r2SCAN+SOC run on platinum (Pt) in P63/mmc, (10-11) face, 8.6 Å film finished: work function = 5.56 eV; vs measured: Pt (fcc, Fm-3m): work function 5.32 eV
PET-MAD-S 1.6 (machine-learned potential) run on Sc4SnC2Sb in P-6m2, neutral Sb vacancy, 32-atom cell, from the pure elements finished: defect formation enthalpy ΔHf = 1.53 eV